Compound & Symmetry & Case & Method & Remark & Total magnetization of the cell [μB] & Largest atomic spin magnetic moment [μB] \\
\hline
ordered Mg$_{0.75}$Zn$_{0.25}$O & No. 166 & F-for-O substitution (FO) (next to 3 Mg and 3 Zn), substituted fraction x = 1/16 & HSEsol & doubtful & 0.500 & 0.046 \\